- amorphous In-Zn oxide (In:Zn = 1:1), hydroxyl's H at an O vacancy holding two H (charge +2): LAK on r²SCAN geometries (remark: such values missed their lab check, which had only other elements; a learned potential made the glass; some sites aren't minima in HSE06; some sites include a lasting rearrangement of the glass) mean magnitude of the ²H quadrupolar coupling constant C_Q over 7 sites 0.203 MHz, lowest absolute value of C_Q(²H) across 7 sites 0.163 MHz, max abs(C_Q) for ²H over 7 sites 0.263 MHz, 1σ width of the distribution of ²H quadrupolar coupling (C_Q) magnitudes over 7 sites 0.041 MHz